amorphous InGaZnO4, O atom (bonded to 3 Ga; 3.55 Å from the defect) at interstitial H (charge +1; as a hydroxyl; nearest metals Ga at 2.4 Å, Zn at 2.5 Å, In at 2.7 Å, Ga at 2.8 Å and In at 3.1 Å) by HSE06 on r2SCAN geometries (remark: such values missed their lab check; a learned potential made the glass) -> quadrupole coupling C_Q of ¹⁷O 6.04 MHz